Calculated properties

r2SCAN+rVV10 predicts that MnZn4Se4Te [I-4] has an electron effective mass m* of 0.12 mₑ. PET-OMat-S (machine-learned potential) predicts that BiFeCu [P4/nmm] (uniaxially strained by -0.8% along [001]) has a total energy per atom referenced to zero strain of 0.143 meV atom⁻¹ and a uniaxial stress σ (positive in tension) of -0.326 GPa. GFN1-xTB (tight binding) gives SnGe2 [C2221] (remark: doubtful: it relaxed to a cell whose proportions differ from the given one's by over 8%) a bulk modulus K of 72 GPa. MVS predicts that GaHgLa [P63/mmc] has a near-Fermi-level density of states (DOS, window half-width ≈ 0.2 eV) of 0.498 states/eV per atom.